Computed values

Br5ClCrCs2 (I4mm), antiferromagnetic order between adjacent (110) planes / GGA-PBEsol / density: 4.389 g/cm³ / mean distance to the nearest neighbour: 2.684 Å
NiPt3S8 (R-3m) / r²SCAN+D3(BJ) / density: 6.537 g/cm³ / mean distance to the nearest neighbour: 2.318 Å / lattice constant a: 6.953 Å / lattice constant c: 16.39 Å / mean distance from the S site to its 3 nearest neighbours: 2.352 Å
rock-salt NiO / rVV10 (remark: not the ground state) / density: 6.486 g/cm³ / mean distance to the nearest neighbour: 2.122 Å / lattice constant a: 4.245 Å / mean distance from the Ni site to its 4 nearest neighbours: 2.122 Å [measured: density = 6.898 g/cm³ (bunsenite, mineral, specific gravity), a = 4.195 Å (rock salt (B1), cubic form, rhombohedrally distorted below 150 C)]
Ag2CaLi2P2 (R-3m) / r²SCAN / density: 4.509 g/cm³ / mean distance to the nearest neighbour: 2.603 Å / lattice constant a: 4.313 Å / lattice constant c: 22.74 Å / mean distance from the P site to its 10 nearest neighbours: 2.784 Å
Al2Pd2Pt (C2) / r²SCAN / density: 10.07 g/cm³ / mean distance to the nearest neighbour: 2.462 Å / lattice constant a: 8.423 Å / lattice constant b: 7.154 Å / lattice constant c: 5.183 Å / β of the conventional cell: 102.7 °
W (P63/mmc) / r²SCAN / density: 18.74 g/cm³ / mean distance to the nearest neighbour: 2.755 Å / lattice constant a: 2.755 Å / lattice constant c: 4.956 Å / shortest distance from W to another atom: 2.755 Å [measured: W (Im-3m): density = 19400 kg/m³ (298 K)]
AlBiHK (P3m1) / r²SCAN / density: 4.351 g/cm³ / mean distance to the nearest neighbour: 2.194 Å / lattice constant a: 4.481 Å / lattice constant c: 6.059 Å / mean distance from the Al site to its first shell of neighbours: 1.652 Å
Al2La6O (Fm-3m) / GGA-PBEsol / density: 6.146 g/cm³ / mean distance to the nearest neighbour: 2.705 Å / lattice constant a: 9.921 Å / mean distance from the La site to its first shell of neighbours: 2.475 Å